Task: estimate the DFT (LDA) result for WS$_{2}$ [P6$_{3}$/mmc, no. 194].
Answer: C$_{44}$ 20.23 GPa and polycrystalline Poisson's ratio ν (Hill average) 0.192